r2SCAN predicts that orthorhombic CoRhSb2 [#51] has a calculated SOC-corrected band gap of 0.00 eV.
r2SCAN+rVV10 gives monoclinic Y4PTe2S [#10] a calculated SOC-corrected band gap of 0.00 eV.
HSE06 predicts that rhombohedral Na4ScRh3O8 [#166] has a calculated SOC-corrected band gap of 3.16 eV.
HSE06 predicts that orthorhombic Y4PtS3 [#65] has a calculated SOC-corrected band gap of 0.00 eV.